Simulation summary

## delta′-NbN in #194, initial space group P63/mmc, form 2
MACE-MPA-0 (machine-learned potential) results
E − E(P63/mmc, form 1): -110.3 meV/atom